Simulation summary

Formula, Case, Theory, Remark, Result
the aqueous cleavage of the Ge-Ge bond of GeH3-GeH3 (a cluster model of germanium) by acid hydrolysis with H3O⁺, "3 further explicit waters, etchant at 1 mol/L, direct path with no adduct", PBE0-D3(BJ)/SMD//B3LYP-D4, this method missed its lab check; ωB97M-V's barriers for Ge and SiGe are far above those from measured etch rates, largest free energy barrier at 25 °C measured from the reactants or any preceding minimum 187.9 kJ/mol; base-10 logarithm of the per-bond Eyring rate in s⁻¹ at 25 °C and an etchant concentration of 1 mol L⁻¹ -20.1
the aqueous cleavage of the Si-O bond of Si(CH2OH)(OH)2-OSiH3 (a cluster model of a low-k film or a silane's monolayer) by HF2⁻, "3 further explicit waters, etchant at 1 mol/L, associative path", PBE0-D3(BJ)/SMD//B3LYP-D4, this method missed its lab check, largest free energy barrier at 25 °C measured from the reactants or any preceding minimum 45.7 kJ/mol; base-10 logarithm of the per-bond Eyring rate in s⁻¹ at 25 °C and an etchant concentration of 1 mol L⁻¹ 4.8
aqueous-phase scission of the silicon–oxygen bond in Si(OSiH3)(OH)2-OSiH3 (a molecular model for SiO2) by the HF2⁻ ion, "plus 2 explicit H2O, etchant conc. 1 M, proceeding associatively", ωB97M-V/SMD//B3LYP-D4, this method missed its lab check, largest free energy barrier at 25 °C measured from the reactants or any preceding minimum 43.3 kJ/mol; base-10 logarithm of the per-bond Eyring rate in s⁻¹ at 25 °C and an etchant concentration of 1 mol L⁻¹ 5.2; per-bond log_10(k_TST/L mol⁻¹ s⁻¹) at 25 °C in the dilute limit 5.2
attack of OH⁻ on SiF3-OSn(OH)3 (a cluster representing tin silicate) that breaks the Si–O bond in water, "with 3 extra explicit water molecules and 1 M etchant, via an associative route other than the lowest route identified", ωB97M-V/SMD//B3LYP-D4, "this method missed its lab check; the metal has fewer neighbors than in many solids, so may react far more easily than its film; the metal may hold too few waters; forms with a further bridge, which can be much lower, were left out", largest free energy barrier at 25 °C measured from the reactants or any preceding minimum 32.7 kJ/mol
the aqueous cleavage of the Ge-Si bond of Ge(SiH3)2(OH)-SiH3 (a cluster model of SiGe) by acid hydrolysis with H3O⁺, "3 further explicit waters, etchant at 1 mol/L, an alternative to the lowest path found, dissociative path", r²SCAN-D4/SMD//B3LYP-D4, "this method missed its lab check; rough, as a constrained structure stands in for a saddle; probably too high, as the hydronium must stay beside the bond; ωB97M-V's barriers for Ge and SiGe are far above those from measured etch rates", largest free energy barrier at 25 °C measured from the reactants or any preceding minimum 177.2 kJ/mol
the aqueous cleavage of the Ti-O bond of Ti(OH)3-OTi(OH)3 (a cluster model of TiO2) by HF2⁻, "4 further explicit waters, etchant at 1 mol/L, a path on which the metal first binds the new group", PBE0-D3(BJ)/SMD//B3LYP-D4, "this method missed its lab check; the metal has fewer neighbors than in many solids, so may react far more easily than its film; the metal may hold too few waters; ωB97M-V's barriers on metals are below measured ones; forms with a further bridge, which can be much lower, were left out", largest free energy barrier at 25 °C measured from the reactants or any preceding minimum 48.4 kJ/mol; base-10 logarithm of the per-bond Eyring rate in s⁻¹ at 25 °C and an etchant concentration of 1 mol L⁻¹ 4.3
HF-induced splitting of SiF3-OSiH3 (SiO2 model cluster) at its Si–O bond under aqueous conditions, "1 extra explicit H2O, 1 M etchant, associative mechanism", DLPNO-CCSD(T)/CBS//B3LYP-D4 plus ωB97M-V/SMD solvation, this method missed its lab check, largest free energy barrier at 25 °C measured from the reactants or any preceding minimum 68.1 kJ/mol; base-10 logarithm of the per-bond Eyring rate in s⁻¹ at 25 °C and an etchant concentration of 1 mol L⁻¹ 0.9
the aqueous cleavage of the Si-O bond of SiF3-OSi(OH)3 (a cluster model of SiO2) by water, "no further explicit waters, etchant at 1 mol/L, associative path", r²SCAN-D4/SMD//B3LYP-D4, this method missed its lab check, largest free energy barrier at 25 °C measured from the reactants or any preceding minimum 107.3 kJ/mol; log10 of the reaction rate per bond in 1/s from the Eyring equation for pure water at 25 °C -6.0
HF/H3PO4-driven aqueous cleavage of the Si-O bond in the SiO_xN_y model cluster Si(NH2)3-OSiH3, "3 extra explicit H2O, [preassociated etchant] = 1 M, associative mechanism", LC-ωPBE-D3(BJ)/SMD//B3LYP-D4, "this method missed its lab check; probably overstates the barrier, as another protonated group would leave first; a deeper minimum may come first, from which it would be higher", largest free energy barrier at 25 °C measured from the reactants or any preceding minimum 102.3 kJ/mol; base-10 logarithm of the per-bond Eyring rate in s⁻¹ at 25 °C and a pre-associated etchant concentration of 1 mol L⁻¹ -5.1
H3PO4-induced splitting of Ga(OH)2(H2O)-PH2 (GaP model cluster) at its Ga–P bond under aqueous conditions, "extra explicit waters: 2, etchant: 1 M, path: new group binds to the metal first", ωB97M-V/SMD//B3LYP-D4, "this method missed its lab check; the metal has fewer neighbors than in many solids, so may react far more easily than its film; the metal may hold too few waters; ωB97M-V's barriers on metals are below measured ones", largest free energy barrier at 25 °C measured from the reactants or any preceding minimum 66.7 kJ/mol; base-10 logarithm of the per-bond Eyring rate in s⁻¹ at 25 °C and an etchant concentration of 1 mol L⁻¹ 1.1
aqueous-phase scission of the germanium–silicon bond in Ge(SiH3)(OH)2-SiH3 (a molecular model for SiGe) by the OH⁻ ion, "plus 6 explicit H2O, etchant conc. 1 M, proceeding associatively", LC-ωPBE-D3(BJ)/SMD//B3LYP-D4, this method missed its lab check; ωB97M-V's barriers for Ge and SiGe are far above those from measured etch rates, largest free energy barrier at 25 °C measured from the reactants or any preceding minimum 85.4 kJ/mol; base-10 logarithm of the per-bond Eyring rate in s⁻¹ at 25 °C and an etchant concentration of 1 mol L⁻¹ -2.2
breaking of the Si-O bond of Si(OH)3-OH with H3PO4 as the aqueous etchant, "with 4 extra explicit water molecules and 1 M etchant, via an associative route other than the lowest route identified", r²SCAN-D4/SMD//B3LYP-D4, this method missed its lab check, largest free energy barrier at 25 °C measured from the reactants or any preceding minimum 62.6 kJ/mol
"aqueous cleavage of the Si-Ge bond of SiH2-Ge on an edge of a ten-atom cage cut from silicon and capped with H, as on a (100) face, with Si elsewhere (a cluster model of SiGe) by water", "alternative associative route rather than the lowest found, in neat water with 3 additional explicit waters", r²SCAN-D4/SMD//B3LYP-D4, "this method missed its lab check; rough, as a constrained structure stands in for a saddle; a structure keeps a stray imaginary mode; ωB97M-V's barriers for Ge and SiGe are far above those from measured etch rates", largest free energy barrier at 25 °C measured from the reactants or any preceding minimum 105.5 kJ/mol
HF-promoted Si–N hydrolysis of the silicon nitride model cluster Si(NH2)2(OH)-NHSiH3 in water, "plus 3 explicit H2O, etchant conc. 1 M, proceeding associatively", ωB97M-V/SMD//B3LYP-D4, "this method missed its lab check; probably overstates the barrier, as another protonated group would leave first; ωB97M-V's Si-N barriers are far below those from measured etch rates", Gibbs free energy of activation ΔG‡ at 25 °C for the greatest climb from the reactants or any previously reached minimum (whether or not on the path) 75.7 kJ/mol; base-10 logarithm of the per-bond Eyring rate in s⁻¹ at 25 °C and an etchant concentration of 1 mol L⁻¹ -0.5
wet-chemical Ge-Si bond oxidation in SiGe (Ge(OH)3-SiH3 cluster) by aqueous H2O2 containing HCl, "stepwise oxidation mechanism, with 3 additional explicit waters, etchant as a preformed complex at 1 M", ωB97M-V/SMD//B3LYP-D4, this method missed its lab check; ωB97M-V's barriers for Ge and SiGe are far above those from measured etch rates, Gibbs free energy of activation ΔG‡ at 25 °C for the greatest climb from the reactants or any previously reached minimum (whether or not on the path) 93.4 kJ/mol; base-10 logarithm of the per-bond Eyring rate in s⁻¹ at 25 °C and a pre-associated etchant concentration of 1 mol L⁻¹ -3.6
aqueous-phase scission of the silicon–oxygen bond in Si(OH)2F-OSi(OH)3 (a molecular model for SiO2) by the HF2⁻ ion, "with 2 extra explicit water molecules and 1 M etchant, via an associative route other than the lowest route identified", PBE0-D3(BJ)/SMD//B3LYP-D4, this method missed its lab check, largest free energy barrier at 25 °C measured from the reactants or any preceding minimum 51.3 kJ/mol
"Mo–O bond scission in MoO2(OH)-OMoO2OH, a molecular model of MoO3, via acidic hydrolysis with H3O⁺ in water", "hydrolysis route, +1 explicit H2O, 1 M etchant", r²SCAN-D4/SMD//B3LYP-D4, "this method missed its lab check; rough, as its top isn't a saddle; the metal has fewer neighbors than in many solids, so may react far more easily than its film; the metal may hold too few waters; with so few waters the barrier may be far off; ωB97M-V's barriers on metals are below measured ones; forms with a further bridge, which can be much lower, were left out", largest free energy barrier at 25 °C measured from the reactants or any preceding minimum 52.8 kJ/mol; base-10 logarithm of the per-bond Eyring rate in s⁻¹ at 25 °C and an etchant concentration of 1 mol L⁻¹ 3.5
Sn-O bond scission in Sn(OH)3-OSi(OH)3 (Sn silicate cluster model) by aqueous HF in the presence of H3O⁺, "1 M pre-complexed etchant, +3 explicit H2O, new metal-ligand bond forms first", ωB97M-V/SMD//B3LYP-D4, "this method missed its lab check; the metal has fewer neighbors than in many solids, so may react far more easily than its film; the metal may hold too few waters; ωB97M-V's barriers on metals are below measured ones; forms with a further bridge, which can be much lower, were left out", largest free energy barrier at 25 °C measured from the reactants or any preceding minimum 61.7 kJ/mol; base-10 logarithm of the per-bond Eyring rate in s⁻¹ at 25 °C and a pre-associated etchant concentration of 1 mol L⁻¹ 2.0
aqueous cleavage of the Ti-N bond of Ti(OOH)(OH)2-NHTi(OH)3 (a cluster model of titanium nitride in peroxide) by HF, "extra explicit waters: 3, etchant: 1 M, path: new group binds to the metal first", r²SCAN-D4/SMD//B3LYP-D4, "this method missed its lab check; the metal has fewer neighbors than in many solids, so may react far more easily than its film; the metal may hold too few waters; ωB97M-V's barriers on metals are below measured ones; forms with a further bridge, which can be much lower, were left out", largest free energy barrier at 25 °C measured from the reactants or any preceding minimum 14.3 kJ/mol; base-10 logarithm of the per-bond Eyring rate in s⁻¹ at 25 °C and an etchant concentration of 1 mol L⁻¹ 10.3
"SiH(OH)2-GeH3 + ClO⁻ reaction in aqueous solution (Si–Ge bond oxidation, SiGe cluster model)", "stepwise oxidation mechanism, 3 additional explicit waters, etchant concentration 1 mol/L", LC-ωPBE-D3(BJ)/SMD//B3LYP-D4, "this method missed its lab check; only the oxidant's O transfer was searched, and its Cl transfer may be much faster; ωB97M-V's barriers for Ge and SiGe are far above those from measured etch rates", largest free energy barrier at 25 °C measured from the reactants or any preceding minimum 55.4 kJ/mol; base-10 logarithm of the per-bond Eyring rate in s⁻¹ at 25 °C and an etchant concentration of 1 mol L⁻¹ 3.1
aqueous-phase scission of the silicon–germanium bond in Si(GeH3)(OH)2-GeH3 (a molecular model for SiGe) by the OH⁻ ion, "1 M etchant, no further explicit water, associative path", DLPNO-CCSD(T)/CBS//B3LYP-D4 plus ωB97M-V/SMD solvation, this method missed its lab check; with so few waters the barrier may be far off; ωB97M-V's barriers for Ge and SiGe are far above those from measured etch rates, largest free energy barrier at 25 °C measured from the reactants or any preceding minimum 61.8 kJ/mol; base-10 logarithm of the per-bond Eyring rate in s⁻¹ at 25 °C and an etchant concentration of 1 mol L⁻¹ 2.0
cleavage of the Si–N bond of the silicon nitride cluster model Si(OH)3-NHSiH3 by HF in aqueous solution, "plus 4 explicit H2O, etchant conc. 1 M, proceeding associatively", PBE0-D3(BJ)/SMD//B3LYP-D4, this method missed its lab check; ωB97M-V's Si-N barriers are far below those from measured etch rates, largest free energy barrier at 25 °C measured from the reactants or any preceding minimum 55.2 kJ/mol; base-10 logarithm of the per-bond Eyring rate in s⁻¹ at 25 °C and an etchant concentration of 1 mol L⁻¹ 3.1
breaking of the silicon-silicon bond in Si(OH)3-SiH2F (a molecular model of silicon) by HF under aqueous conditions, "plus 3 explicit H2O, etchant conc. 1 M, proceeding associatively", ωB97M-V/C-PCM//B3LYP-D4, this method missed its lab check, largest free energy barrier at 25 °C measured from the reactants or any preceding minimum 85.1 kJ/mol; base-10 logarithm of the per-bond Eyring rate in s⁻¹ at 25 °C and an etchant concentration of 1 mol L⁻¹ -2.1
Si–C bond cleavage in the SiC or SiCO cluster model SiF3-CH2Si(OH)3 by OH⁻ in aqueous solution, "with 3 extra explicit water molecules and 1 M etchant, via an associative route other than the lowest route identified", PBE0-D3(BJ)/SMD//B3LYP-D4, this method missed its lab check, largest free energy barrier at 25 °C measured from the reactants or any preceding minimum 138.6 kJ/mol
the aqueous cleavage of the Sn-O bond of Sn(OH)F2-OSn(OH)3 (a cluster model of SnO2) by HCl, "3 further explicit waters, etchant at 1 mol/L, its parts already together, a path on which the metal first binds the new group", PBE0-D3(BJ)/SMD//B3LYP-D4, "this method missed its lab check; the metal has fewer neighbors than in many solids, so may react far more easily than its film; the metal may hold too few waters; ωB97M-V's barriers on metals are below measured ones; forms with a further bridge, which can be much lower, were left out", largest free energy barrier at 25 °C measured from the reactants or any preceding minimum 55.8 kJ/mol; base-10 logarithm of the per-bond Eyring rate in s⁻¹ at 25 °C and a pre-associated etchant concentration of 1 mol L⁻¹ 3.0
the aqueous cleavage of the Si-O bond of SiF3-OSi(OH)3 (a cluster model of SiO2) by HF, "2 further explicit waters, etchant at 1 mol/L, an alternative to the lowest path found, associative path", LC-ωPBE-D3(BJ)/SMD//B3LYP-D4, this method missed its lab check, largest free energy barrier at 25 °C measured from the reactants or any preceding minimum 45.0 kJ/mol
the aqueous cleavage of the Zr-O bond of Zr(OH)F2-OZr(OH)3 (a cluster model of ZrO2) by H3PO4, "3 further explicit waters, etchant at 1 mol/L, a path on which the metal first binds the new group", ωB97M-V/C-PCM//B3LYP-D4, "this method missed its lab check; the metal has fewer neighbors than in many solids, so may react far more easily than its film; the metal may hold too few waters; ωB97M-V's barriers on metals are below measured ones; forms with a further bridge, which can be much lower, were left out", largest free energy barrier at 25 °C measured from the reactants or any preceding minimum 57.0 kJ/mol; base-10 logarithm of the per-bond Eyring rate in s⁻¹ at 25 °C and an etchant concentration of 1 mol L⁻¹ 2.8
aqueous cleavage of the Hf-O bond of Hf(OH)3-OTi(OH)3 (a cluster model of doped or mixed HfO2) by acid hydrolysis with H3O⁺, "reactants plus 3 explicit H2O, etchant conc. 1 M, hydrolysis route", PBE0-D3(BJ)/SMD//B3LYP-D4, "this method missed its lab check; the metal has fewer neighbors than in many solids, so may react far more easily than its film; the metal may hold too few waters; ωB97M-V's barriers on metals are below measured ones; forms with a further bridge, which can be much lower, were left out", largest free energy barrier at 25 °C measured from the reactants or any preceding minimum 72.7 kJ/mol; base-10 logarithm of the per-bond Eyring rate in s⁻¹ at 25 °C and an etchant concentration of 1 mol L⁻¹ 0.1
aqueous-phase scission of the aluminum–oxygen bond in AlF2(H2O)-OAl(OH)2(H2O) (a molecular model for Al2O3) by the OH⁻ ion, "reactants plus 3 explicit H2O, etchant conc. 1 M, hydrolysis route", ωB97M-V/SMD//B3LYP-D4, "this method missed its lab check; the metal has fewer neighbors than in many solids, so may react far more easily than its film; the metal may hold too few waters; ωB97M-V's barriers on metals are below measured ones; forms with a further bridge, which can be much lower, were left out", largest free energy barrier at 25 °C measured from the reactants or any preceding minimum 23.3 kJ/mol; base-10 logarithm of the per-bond Eyring rate in s⁻¹ at 25 °C and an etchant concentration of 1 mol L⁻¹ 8.7
wet-chemical oxidation of the Ge-Si bond in native-oxide-capped SiGe (Ge(OSiH3)2(SiH3)-SiH3 cluster) by aqueous H2O2, "stepwise oxidation mechanism, 3 additional explicit waters, etchant concentration 1 mol/L", ωB97M-V/SMD//B3LYP-D4, this method missed its lab check; ωB97M-V's barriers for Ge and SiGe are far above those from measured etch rates, largest free energy barrier at 25 °C measured from the reactants or any preceding minimum 84.9 kJ/mol; base-10 logarithm of the per-bond Eyring rate in s⁻¹ at 25 °C and an etchant concentration of 1 mol L⁻¹ -2.1; per-bond log_10(k_TST/L mol⁻¹ s⁻¹) at 25 °C in the dilute limit -2.1
the aqueous cleavage of the Si-H bond of Si(OH)3-H by NH2O⁻, "3 further explicit waters, etchant at 1 mol/L, associative path", DLPNO-CCSD(T)/CBS//B3LYP-D4 plus ωB97M-V/SMD solvation, this method missed its lab check, largest free energy barrier at 25 °C measured from the reactants or any preceding minimum 75.2 kJ/mol; base-10 logarithm of the per-bond Eyring rate in s⁻¹ at 25 °C and an etchant concentration of 1 mol L⁻¹ -0.4
"cleavage of the SiH2-Si back bond (the Si-Si bond) by water with H3PO4 as helper on an edge of a ten-atom Si cluster capped with H, representing a Si(100) face, in aqueous solution", "microsolvated by 3 extra waters, 1 mol/L etchant, direct reaction without forming an adduct, not the most favorable path found", PBE0-D3(BJ)/SMD//B3LYP-D4, this method missed its lab check, largest free energy barrier at 25 °C measured from the reactants or any preceding minimum 133.3 kJ/mol